DFT results

Task: estimate the HSE06 + SOC result for tetragonal Sr5Bi3F [I4/mcm].
Answer: undoped Seebeck coefficient (300 K) 8 μV/K, undoped Seebeck coefficient (600 K) 15 μV/K and undoped Seebeck coefficient (900 K) 16 μV/K